{"formula": "SrPdBi2O6", "sg": "R3", "case": "Te substituting for Bi (site 2 of 2), 1 in 8", "xc": "DSH", "total magnetic moment per cell [μB]": 1}
{"formula": "cesium lead tribromide", "sg": "Cmcm", "xc": "DFT-LDA", "remark": "doubtful: it includes the strain energy of another functional's geometry", "formation energy [eV per atom]": -1.53}
{"formula": "Sr₃SbO₆", "sg": "R3̄", "xc": "r2SCAN+SOC", "near-Fermi-level density of states (DOS, window half-width ≈ 0.4 eV) [states/eV per atom]": 0.840}
{"formula": "MnFe₃PtPd(110)", "sg": "Pmm2", "case": "slab thickness = 6.4 Å", "xc": "HSE06 hybrid DFT", "remark": "doubtful: it includes the strain energy of another functional's geometry", "surface energy [J m⁻²]": 1.58}